Calculated properties

We ran HSE06 + one-dimensional multiphonon theory on the Si self-interstitial (Si_i) in diamond cubic Si (total spin moment of 0 μB in the +2 charge state and 1 μB in the +1 charge state) (remark: one charge is never the lowest (negative U); from an extrapolated curve; such values missed their lab check badly, and real capture can be far faster) and found that its electron capture cross section by direct multiphonon emission at 150 K for the defect in charge state +2 is 3.6e-14 cm². When Ga on In's site next to a vacancy of In in bixbyite In2O3 (Ia-3) (on the In site with 6 O neighbours at a mean 2.19 Å and the In site with 6 O neighbours at a mean 2.19 Å, net spin 1 μB at charge 0 and 0 μB at charge -1) is calculated with HSE06 + one-dimensional multiphonon theory (remark: a lower electronic state was found; the host also self-traps holes; from an extrapolated curve; other routes probably dominate; such values missed their lab check badly, and real capture can be far faster), the direct NMP hole capture cross section, 150 K, charge state -1 is 1.6e-15 cm².